{"compound": "hcp Al", "space_group": "P63/mmc", "system": "+3.6% shear strain between [0001] and [11-20]", "method": "HSE06", "density of electronic states g(E) within roughly 0.2 eV on either side of the Fermi level [states/eV per atom]": 0.355, "avg. Fermi velocity vF [10⁵ m/s]": 16.45}
{"compound": "monoclinic Ga2B3N5", "space_group": "Cm", "system": "biaxial ε∥ = -1.5%, (010) plane", "method": "evGW0@PBEsol", "computed E_gap [eV]": 4.40}